First-principles data

Pb<sub>5</sub>SnS<sub>5</sub>Te in P3m1, #156, (0001) plane strained biaxially by -0.5% / HSE06 / calculated E<sub>g</sub>^dir: 0.858 eV
InSnCu<sub>2</sub> in P-3m1, #164, P-3m1 ordering, 50% unlike pairs / PET-OMat-S (machine-learned potential) / volume: 19.3 Å3/atom
PbB<sub>2</sub>O<sub>3</sub>F<sub>2</sub> in P31m, #157 / r²SCAN+rVV10 / m<sub>e</sub>*: 0.96 m_0
MnNi6Zn in P4/mmm / r2SCAN / density of states N(E) averaged over approximately E<sub>F</sub> ± 0.2 eV: 0.588 states/eV per atom / DOS spin polarization near E<sub>F</sub>: -44.04 % / max. atomic spin moment m<sub>s</sub>: 3.569 μB
FeNi2Au in R-3m, +0.75% biaxial strain in the (0001) plane / r2SCAN / magnetization M: 1.12 μB/atom
Cu<sub>2</sub>TiS<sub>3</sub> in Cc, #9 / N12 / calculated E<sub>g</sub>^dir: 0.772 eV
PtCoNi<sub>2</sub>Al<sub>4</sub> in Amm2, #38 / PBEsol+DMFT / maximum long-time d-shell magnetic moment in the paramagnetic phase: 0.301 μB / largest instantaneous d-shell magnetic moment: 1.335 μB / ratio of the quasiparticle effective mass to the band mass: 1.323
BaZrIrAl in F-43m, #216 / HSEsol (remark: doubtful: the gap is so narrow that the bands may be inverted) / m<sub>e</sub>*: 0.21 m_0